A nanosheet of nickel oxide (NiO) (-2% biaxial strain in its plane) was studied in PBE, where its mean distance to the nearest neighbour equals 1.877 Å, its height between the outermost atoms equals 0.000 Å, its shortest distance from O to its first shell of neighbours equals 1.877 Å and its longest distance from O to its first shell of neighbours equals 1.877 Å.
Within PBEsol, copper oxide (CuO) (R-3m, #166) (on the lattice of NiO) is found to have a mean distance to the nearest neighbour of 2.060 Å and a mean distance from the Cu site to its 6 nearest neighbours of 2.060 Å.
Within PBEsol, TaNb5AsP5 (Cm, #8) (+1.5% shear strain between [001] and [010]) is found to have a mean distance to the nearest neighbour of 2.513 Å, a shortest distance from P to its first shell of neighbours of 2.501 Å and a longest distance from P to its first shell of neighbours of 2.565 Å.
Within PBEsol, the Sc-Hf-Ir compound ScHfIr4 (F-43m, #216) (on the lattice of ScHfCo4) is found to have a mean distance to the nearest neighbour of 2.526 Å and a mean distance from the Ir site to its 6 nearest neighbours of 2.391 Å.